{"compound": "reaction Ru(C6H6)(chd)* → Ru(cyclo[CH2CHCHCHCHCH])(C6H6)* + H* on Ru(0001) precovered with 1.3 chd per nm²", "system": "1.59 nm² cell, chd: 1,3-cyclohexadiene", "method": "harmonic transition-state theory on optB88-vdW//rev-vdW-DF2", "remark": "the same calculation in rev-vdW-DF2 missed its lab check on clean surfaces' barriers; the search may have missed a lower arrangement of the layer; any barrier to entering the layer is left out; may be too fast, as any rise to the separated fragments isn't counted", "log10 of the reactive sticking coefficient at 300 °C, neglecting site blocking by the layer": -0.5}
{"compound": "N2H4* → NH2NH* + H* on Ir(111) at a MeCp precoverage of 1.2 nm⁻²", "system": "in-plane cell area 1.61 nm²", "method": "harmonic transition-state theory on RPBE//rev-vdW-DF2", "remark": "any barrier to entering the layer is left out", "log10 of the reactive sticking coefficient at 300 °C, neglecting site blocking by the layer": -6.1}
{"compound": "Mo(C6H6)2* dissociation into Mo(C6H6)* and C6H6* on Mo(110) with 4.6 preadsorbed NH per nm²", "system": "in-plane cell area 1.75 nm²", "method": "harmonic transition-state theory on RPBE//rev-vdW-DF2", "remark": "any barrier to entering the layer is left out; the saddle is mainly another motion than the bond's breaking; may be too fast, as any rise to the separated fragments isn't counted", "log10 of the reactive sticking coefficient at 300 °C, neglecting site blocking by the layer": -18.3}
{"compound": "H2O(ads) → OH(ads) + H(ads) on Rh(111) at an O precoverage of 7.9 nm⁻²", "system": "in-plane cell area 1.01 nm²", "method": "harmonic transition-state theory on r2SCAN+rVV10//rev-vdW-DF2", "remark": "the same calculation in rev-vdW-DF2 missed its lab check on clean surfaces' barriers; the barrier may be too high, as the path starts above the reactants' lowest state; the layer rearranges into a higher form than its reference, and a lower one may exist; the search may have missed a lower arrangement of the layer; the slab's lower magnetic state isn't used", "log10 of the reactive sticking coefficient at 300 °C, neglecting site blocking by the layer": -15.7}
{"compound": "reaction Al(CH3)3* → Al(CH3)2* + CH3* on Al-terminated θ-CuAl2(001) precovered with 2.2 hfac per nm²", "system": "1.83 nm² cell, hfac: hexafluoroacetylacetonate", "method": "harmonic transition-state theory on RPBE//rev-vdW-DF2", "remark": "the surface itself rearranges; counts from the reactant's rearranged layer; the search may have missed a lower arrangement of the layer; may be too fast, as any rise to the separated fragments isn't counted", "log10 of the reactive sticking coefficient at 300 °C, neglecting site blocking by the layer": -20.8}
{"compound": "the reaction HCl* → Cl* + H* on Si-terminated tetragonal MoSi2(112) precovered with 9.7 N per nm²", "system": "1.24 nm² cell", "method": "harmonic transition-state theory on optB88-vdW//rev-vdW-DF2", "remark": "the same calculation in rev-vdW-DF2 missed its lab check on clean surfaces' barriers; the layer has a lower arrangement that the search missed; the barrier may be too high, as the path starts above the reactants' lowest state; the surface itself rearranges; may include a further rebuilding of the surface", "log10 of the reactive sticking coefficient at 300 °C, neglecting site blocking by the layer": -2.4}